crystal	symmetry	case	theory	result
YNi2C2	Pm	-	r²SCAN	volume per atom 12.1 A^3/atom
ScVCoB6	Pmma	-	r²SCAN	calculated density 4.90 g/cm3; energy above the lowest-energy combination of other phases 0 meV atom⁻¹; atomisation energy per atom 6.31 eV atom⁻¹; total density of states (TDOS) at E_F 0.36 per eV per atom
Hg2S2O7	P2	-	r²SCAN	E_form -1.06 eV atom⁻¹
NaCa5MgNi3O12	C2	-	r²SCAN	volume per atom 11.1 A^3/atom
MgSbTe	R3m	-	r2SCAN+rVV10	E_form -0.65 eV atom⁻¹
Tl4In2Se5(21-30) surface	P31m	-	r2SCAN+rVV10	surface energy σ 0.42 J m⁻²
NiWN2	P63/mmc	-	HSE	theoretical band gap 0.24 eV
Zr10CdZn9Sn5	Cm	spin-paired calculation	r²SCAN	volume per atom 19.3 A^3/atom
MnFeF5	C2/c	transition: Curie	HSE06 fit to orders	θ_CW (HSE06, fit to magnetic configurations) -380 K
Ni2Pd3	I4/mmm	double counting: fixed, bands: r2scan, kelvin: 600	r2SCAN+DMFT at 600 K with a fixed double counting, paramagnetic	maximum single-axis long-lived local moment of the paramagnetic phase from DMFT 0.59 μ_B; largest DMFT instantaneous on-site magnetic moment (z component) 1.05 μ_B
WRe3C2	P3m1	-	r²SCAN	theoretical band gap 0.00 eV
Ga2AlSbTe6	P1	-	r2SCAN+rVV10	energy above the lowest-energy combination of other phases 30 meV atom⁻¹